| Compound | Symmetry | Case | Functional | Remark | Lowest optical phonon at the zone centre (negative if imaginary) [cm⁻¹] |
|---|---|---|---|---|---|
| ZrPd3B | Pm-3m | - | MACE-MPA-0 (machine-learned potential) | - | -52.33 |
| ZrCu2Ga | Fm-3m | -0.75% uniaxial strain along [111] | HSE06 | - | 142.2 |
| BaSrZnP2 | Cmc21 | - | PBEsol | - | 63.86 |
| KTlGeCl6 | F-43m | on the lattice of CsKGeCl6 | HSE06 | - | -26.57 |
| PbSiGe2 | C2/m | +3% uniaxial strain along [010] | PBEsol | - | 29.71 |
| ZrPt2S2Se4 | Cm | - | r2SCAN+D3(BJ) | - | 41.45 |
| CaGe | Cmcm | +1.5% biaxial strain in the (001) plane | MACE-MPA-0 (machine-learned potential) | - | 73.88 |
| CdMnTe2 | Pmm2 | - | PBEsol | not the ground state | 24.96 |
| Ce2N2Se | P-3m1 | -2% biaxial strain in the (0001) plane | r2SCAN | - | 118.5 |
| Ca3Ag2Zn2P4 | P-3m1 | - | PET-OMat-S (machine-learned potential) | - | 54.84 |
| HfTeH2 | R3m | - | PET-MAD-S 1.6 (machine-learned potential) | - | 141.0 |
| CaLaPd2As2 | P-3m1 | - | PET-OMat-S (machine-learned potential) | - | 64.64 |